DFT results

Calculations on Mg2Sc6O (space group Fm-3m, No. 225) (pressurized to 4.5 GPa) with MS-B86bl yield a V/N of 20.1 Å3/atom.

Calculations on TiNiCo2 (space group P4/mmm, No. 123) (pressurized to 5 GPa) with PBEsol+SOC yield a total magnetic moment per atom of 0.39 μB/atom.

With hybrid DFT (HSE06), we obtain for MnFe4Co3 (space group Pmm2, No. 25) (remark: doubtful: it relaxed to a cell whose proportions differ from the given one's by over 8%) a calculated bandgap energy of 0.00 eV.

With LAK, we obtain for Mg2PdO3 (space group Immm, No. 71) (applied [100]–[010] shear of +6.75%) a calculated bandgap energy of 0.00 eV.

With DFT (r2SCAN), we obtain for HgZnSeTe (space group P1, No. 1) (P1 atomic arrangement with 58% mixed pairs) a directionally averaged hole effective mass (harmonic mean) of 0.134 m0 and an E − E(Cc ordering) of 9.804 meV atom⁻¹.

With DFT (r2SCAN), we obtain for CaLa2O4 (space group Fd-3m) (on the lattice of CaY2O4) a bulk modulus B_0 of 184 GPa.

With DFT (r2SCAN), we obtain for UAgGa (space group P63/mmc, No. 194) a formation enthalpy of -0.16 eV/atom.

With DFT (r2SCAN), we obtain for Pb3SnSe3Te (space group Amm2) (-1% biaxial strain in the (001) plane) an elastic strain energy of 2.001 meV atom⁻¹ and an average in-plane normal stress (+ tensile, − compressive) of -0.971 GPa.

With hybrid DFT (HSE06), we obtain for GeAs4S7 (space group P-3m1, No. 164) (in the unit cell of GeSb4S7) a calculated bandgap energy of 0.48 eV.

With r²SCAN+SOC, we obtain for Li3ScAs2 (space group P-3m1, No. 164) a formation enthalpy of -1.07 eV/atom.

With hybrid DFT (HSE06), we obtain for CdGa2O4 (space group P-42m) a cell length a of 4.356 Å, a c of 5.249 Å, a mass density of 5.265 g/cc and a mean nearest-neighbour (NN) spacing of 1.905 Å. Experiment gives CdGa2O4 (spinel, Fd-3m) a density of 6.62 g/cm³ (X-ray density).

Calculations on PdF2-type NiF2 (space group Pa-3, No. 205) (parallel spins) with PBEsol+SOC yield a largest local spin magnetic moment μ_spin of 1.691 Bohr magnetons and a largest orbital moment magnitude on any atom of 0.170 Bohr magnetons. Experiment gives NiF2 (rutile, P42/mnm) an ordered moment of 2 μB (for Ni).

With DFT (LDA), we obtain for CB4Cl6O (space group R3m, No. 160) (applied [11-20]–[0001] shear of +1.5%) (remark: doubtful: the result may have an error that comes from the set-up or the analysis) a directionally averaged hole effective mass (harmonic mean) of 4.626 m0.

Calculations on H4CuO2Cl2 (space group Pmna, No. 53) (pressurized to 7.5 GPa) with r²SCAN+rVV10 (remark: doubtful) yield a directionally averaged hole effective mass (harmonic mean) of 2.731 m0.

Calculations on FePtBi6 (space group C2/m, No. 12) with DFT (PBEsol) yield a V/N of 27.5 Å3/atom.

Calculations on Bi2Sn3Sb6 (space group R3m) (at 2 GPa) with DFT (PBEsol) yield an electronic density of states near the Fermi level (within about 0.4 eV) of 0.415 states/eV per atom.

With SevenNet-l3i5+D3(BJ) (machine-learned potential), we obtain for Ba3Mg2Cu2As4 (space group P-3m1, No. 164) an elastic stiffness coefficient c44 of 30.94 GPa, a Voigt-Reuss-Hill Poisson ratio ν_VRH of 0.270, a longitudinal sound speed in the polycrystalline material of 4.164 km s⁻¹, a shear sound speed (polycrystalline) of 2.337 km s⁻¹ and an elastic Debye temperature θ_D of 263.4 K.

With r²SCAN+rVV10, we obtain for ZrTi2PtSi4 (space group Pm, No. 6) (+1.6% isotropic strain within the (001) plane) an electronic density of states near the Fermi level (within about 0.2 eV) of 0.480 states/eV per atom.

Calculations on HfTiZr2O8 (space group C2, No. 5) with r²SCAN+D3(BJ) yield a mean distance between the oxygen site and the 3 closest atoms of 2.072 Å.

With DFT (r2SCAN), we obtain for Ru3NiAl4 (space group Cmmm, No. 65) ([001] axis strained uniaxially by -0.8%) a longest Ni–X distance (X = first-shell neighbor) of 2.977 Å and an average lateral strain of 0.226 %.

With PET-OMAD-S (machine-learned potential), we obtain for Zr4TaC5 (space group I4/m, No. 87) a formation enthalpy of -0.93 eV/atom.

Calculations on PtAg3Cu4 (space group Pmm2) (+1% biaxial strain in the (100) plane) with EAM (force field) yield an elastic strain energy of 0.650 meV atom⁻¹ and an average in-plane normal stress (+ tensile, − compressive) of 0.682 GPa.

Calculations on PuGa (space group I4/mmm, No. 139) with TM yield an electronic density of states near the Fermi level (within about 0.4 eV) of 2.018 states/eV per atom, a spin polarisation of the electronic states near the Fermi level of 74.37 % and a largest local spin magnetic moment μ_spin of 5.280 Bohr magnetons.

Calculations on Sc6MgZnO2 (space group Fm-3m, No. 225) with HSEsol yield a calculated bandgap energy of 0.00 eV.

With PET-OMAD-S (machine-learned potential), we obtain for Hg2Cd5S4Se3 (space group R3m, No. 160) a wavenumber of the lowest-lying optical phonon at the Brillouin zone centre (negative if imaginary) of 16.31 1/cm.

Calculations on YNi2P2 (space group P4/nmm, No. 129) with SCAN (remark: doubtful: it includes the strain energy of another functional's geometry) yield a formation enthalpy of -1.07 eV/atom.

With DFT (r2SCAN), we obtain for Ba4Hf3O10 (space group I4/mmm, No. 139) (-3% strain along [001], no Poisson relaxation) an elastic strain energy of 13.04 meV atom⁻¹ and an axial stress under uniaxial loading (tensile positive) of -9.168 GPa.

Calculations on ordered In0.6Al0.4P (space group R3m, No. 160) with PET-OMat-S (machine-learned potential) yield a wavenumber of the lowest-lying optical phonon at the Brillouin zone centre (negative if imaginary) of 42.11 1/cm.

Calculations on GaSeBr7 (space group Pc, No. 7) (+2% strain along [100], no Poisson relaxation) with r²SCAN+D3(BJ) yield a calculated bandgap energy of 2.43 eV.

Calculations on PtTeO (space group P4/mmm) with DFT (r2SCAN) yield an electronic density of states near the Fermi level (within about 0.4 eV) of 0.479 states/eV per atom, a modulus of rigidity (Hill average) of 46.07 GPa, an aggregate Young's modulus Y (VRH) of 124.6 GPa, a Voigt-Reuss-Hill Poisson ratio ν_VRH of 0.352, a longitudinal sound speed in the polycrystalline material of 4.327 km s⁻¹ and a shear sound speed (polycrystalline) of 2.066 km s⁻¹.

With N12, we obtain for Sc2Al3P3S3 (space group Pmm2) (remark: doubtful) a directionally averaged hole effective mass (harmonic mean) of 1.484 m0.

With MS2, we obtain for ScPd2Li (space group Fm-3m) (on the lattice of ScPd2Pb) a calculated bandgap energy of 0.00 eV.